Simulation summary

formula; space group; functional; splitting between the top valence band and the next same-spin band [eV]
Pb2VCl6; R-3; r²SCAN+U+rVV10; 0.00